First-principles data

scandium gallium aluminum nitride (ScGaAlN3) (Cmc2_1), neutral Ga-on-Sc antisite defect (Ga_Sc), 24-atom supercell, referenced to the pure elements / LAK (remark: doubtful: it includes the strain energy of another functional's geometry) / defect formation enthalpy ΔHf: 2.35 eV
MgZn2Se3 (I-4m2), neutral Cu interstitial, 30-atom cell, from the pure elements / DFT-LDA (remark: doubtful: it includes the strain energy of another functional's geometry) / defect formation enthalpy ΔHf: 2.26 eV
Sr-Pd-In compound SrPd4In (F-43m), neutral Pd-on-Sr antisite defect (Pd_Sr), 24-atom supercell, referenced to the pure elements / HSE06 hybrid DFT (remark: doubtful: it includes the strain energy of another functional's geometry) / defect formation enthalpy ΔHf: 2.21 eV
Au-Zn-Sn compound Au2Zn3Sn2 (P6_3/mmc), neutral interstitial Au (Au_i), 42-atom supercell, referenced to the pure elements / vdW-DF-C09 (remark: doubtful: it includes the strain energy of another functional's geometry) / defect formation enthalpy ΔHf: 0.24 eV
Ca-Cu-Zn compound Ca3Cu7Zn2 (C2/m), neutral Cu vacancy defect (Vac_Cu) (6-fold site), 36-atom supercell, referenced to the pure elements / PET-OMat-S (machine-learned potential) / defect formation enthalpy ΔHf: 1.09 eV
gold silicide (Au6Si) (P4/mmm), neutral Si vacancy defect (Vac_Si), Si-rich limit, 28-atom supercell / HSE06 hybrid DFT (remark: doubtful: it includes the strain energy of another functional's geometry) / defect formation enthalpy ΔHf: 0.54 eV
W3MoS6Te2 (P-6m2), neutral Mo-on-W antisite (next to 6 Te), 36-atom cell, from the pure elements / rev-vdW-DF2 / defect formation enthalpy ΔHf: -0.64 eV
Ga6Al2P3As5 (Pm), neutral Al-on-P antisite (site 1 of 3), 32-atom cell, from the pure elements / DFT-LDA (remark: doubtful: it includes the strain energy of another functional's geometry) / defect formation enthalpy ΔHf: 2.36 eV
C6 Si3 Ta2 Ti1 (P3m1), neutral Si-on-Ta antisite defect (Si_Ta) (site 2 of 2), 36-atom supercell, referenced to the pure elements / r²SCAN+D3(BJ) / defect formation enthalpy ΔHf: -0.32 eV
La-Au-Ga compound LaAu4Ga3 (P4/mmm), neutral Ga-on-Au antisite defect (Ga_Au), 32-atom supercell, referenced to the pure elements / PET-OMat-S (machine-learned potential) / defect formation enthalpy ΔHf: 0.17 eV
Hf-Pt-Pd-Cu compound HfPtPdCu (I-4m2), neutral Cu-on-Pt antisite defect (Cu_Pt), 32-atom supercell, referenced to the pure elements / r²SCAN+SOC (remark: doubtful: it includes the strain energy of another functional's geometry) / defect formation enthalpy ΔHf: 1.67 eV
cesium scandium sulfide (CsScS2) (R-3m), neutral S vacancy defect (Vac_S), 28-atom supercell, referenced to the pure elements / AM05 (remark: doubtful: it includes the strain energy of another functional's geometry) / defect formation enthalpy ΔHf: 3.96 eV